Task: estimate the transition-state theory on r2SCAN+rVV10 result for the reaction [C6H6N]* + SiH(NMe2)3 → NMe2* + [C6H6N]SiH(NMe2)2 (SiH(NMe2)3 = tris(dimethylamino)silane) at a full inhibitor layer of aniline (bound by aniline → C6H6N* + ½ H2; 5.4 per nm²) on clean Cu(111) surface (1.48 nm² cell, gas at 10 Pa) (remark: not checked against measurements; a higher saddle may lie on the way; a surface atom is drawn up, over an unknown barrier; an inhibitor lifts off the surface, over an unknown barrier; from a constrained structure, not a true saddle; with estimated vibrations).
Answer: Arrhenius parameter E$_a$ for the rate constant from the adsorbed state at 250 °C 2.32 eV, log10 of the pre-exponential factor for the reaction from the adsorbed state in s⁻¹ at 250 °C 12.1, log10 of the surface reaction rate constant relative to the adsorbed state, k in s⁻¹, T = 250 °C -10.3, log10(k$_{rev}$/s⁻¹) at 250 °C 7.9 and log10 of the reaction probability at 250 °C -25.4

Q: What does r2SCAN+rVV10 give for the reaction Ge-H* + Si3H8 → Ge-SiH3* + SiH3(SiH3) on Si$_{0.5}$Ge$_{0.5}$(100)-(2×1) slab with one H adsorbed on each atom of the surface dimers (1.22 nm² cell) (remark: one random arrangement of the alloy)?
A: The bond distance of the new Ge-Si bond in the final state is 2.37 angstrom.